Q: What does hybrid DFT (HSE06) give for a nitrogen interstitial defect (Nᵢ) in HfZrO₄ (Pc) (alloy with ordered site occupancies, energetically preferred defect structure taken separately for each charge) (remark: the same atoms are lower as another defect; not checked against measurements)?
A: The change in defect formation energy at -1.5% volumetric strain under hydrostatic deformation, charge state -3, Fermi level at the VBM is 245 meV, the change in defect formation energy at +1.5% volumetric strain under hydrostatic deformation, charge state -3, Fermi level at the VBM is -247 meV, the change in defect formation energy at +2% biaxial strain in the (001) plane for charge state -3, with the Fermi level at the VBM is -278 meV, the change in defect formation energy at -1% strain under uniaxial stress along [100], charge state -3, Fermi level at the VBM is -31 meV and the change in defect formation energy at +1% strain under uniaxial stress along [100], charge state -3, Fermi level at the VBM is -1 meV.

Task: estimate the B3LYP-D4/C-PCM result for the intermediate in the aqueous cleavage of the Si-C bond of Si(OH)3-CH2OH (a cluster model of a low-k film, as made or after a plasma) by F⁻ (3 further explicit waters, etchant at 1 mol/L, associative path; at this point: adduct).
Answer: distance between the central Si and the leaving C 1.905 angstrom, new-bond length d(Si–F) 1.776 angstrom and bond angle between the newly attached and departing groups 88 degrees

Q: What does DFT (PBEsol) give for diffusion of the interstitial H along the (211) twin boundary in θ-CuAl2 (remark: not checked against measurements)?
A: The E_seg relative to the same defect in bulk CuAl₂ (negative = bound) is -0.11 eV.

Task: estimate the r²SCAN+rVV10//rev-vdW-DF2 result for solid W(C8H10)(CO)3 (C8H10 has SMILES Cc1cccc(C)c1) (molecular crystal, space group P21/m, 2 formula units per primitive cell, hypothetical packing copied from the Cr analogue) (remark: the same calculation in rev-vdW-DF2 missed its lab check on differences between like compounds; melting and decomposition are ignored).
Answer: log10 of the vapor pressure in Pa at 25 °C -4.4, log10 of the vapor pressure in Pa at 100 °C -0.3, log10 of the vapor pressure in Pa at 150 °C 1.6, log10 of the vapor pressure in Pa at 200 °C 3.0 and sublimation temperature at 1 Torr vapor pressure 441 K

Task: estimate the optB88-vdW//rev-vdW-DF2 result for the surface reaction Al(C₂H₅)₂I* → Al(C₂H₅)₂* + I* on the Al-terminated γ-TiAl(110) surface (remark: the same calculation in rev-vdW-DF2 missed its lab check; no saddle was found on the path; a reactant or product has no intact minimum; further bonds break past the saddle).
Answer: E_max(proposed path) − E(adsorbed reactant) 0.00 eV and barrier along the proposed path, relative to the gas-phase reactant -1.48 eV

Q: What does transition-state theory on HSE06-D3(BJ)//r²SCAN+rVV10 give for the reaction O-H* + ZrCp(NMe2)3 → O-Zr(C5H5)(NMe2)2* + HNMe2 (first ligand exchange) on hydroxylated ZnO (wurtzite) (0001), 5.6 bridging OH/nm^2 (A = 1.08 nm² per surface cell) (remark: r2SCAN+rVV10 missed its lab check on barriers; other bonds change too; the polar slab has an unscreened field)?
A: The log10(k/s⁻¹) from the adsorbed state at 100 °C is 9.1, the log10(k/s⁻¹) from the adsorbed state at 200 °C is 9.9, the log10(k/s⁻¹) from the adsorbed state at 300 °C is 10.4 and the log10(k/s⁻¹) from the adsorbed state at 400 °C is 10.7.

Task: estimate the PBE0-D3(BJ)//ωB97X-D3(BJ) result for the gas-phase dissociative ionization e⁻ + NbOF3 → NbF3 + O⁺ + 2 e⁻ (remark: not checked against measurements; a ground state's spin is unsure).
Answer: thermodynamic threshold (T = 0 K) 21.38 eV

Q: What does DFT (r2SCAN) give for S_As at the Ga core of the 90° Shockley partial dislocation in GaAs (F4̄3m) (Burgers vector 1/6⟨112⟩, line along ⟨110⟩, glide plane (111), core structure: glide set, with the double-period reconstruction, one defect per 16.0 Å of line)?
A: The distance between sulfur and its closest atom in the bulk, charge +1 is 2.49 angstrom and the Lowdin charge of S, bulk defect in charge state +1 is -0.10 e.